DFT results

crystal, case, method, E_mix (reference: CrSBr and CoSBr sheets of the same type) [meV per atom]
CrCo3S4Br4, 2D slab, PET-OMat-S (machine-learned potential), 24.53